Computed values

Fe₂PdS₄ (space group P2/c, #13); r2SCAN+rVV10; magnetization M: 0.00 μ_B/atom
MgAl₂GeO₆ (space group R3̄, #148); r²SCAN; magnetization M: 0.00 μ_B/atom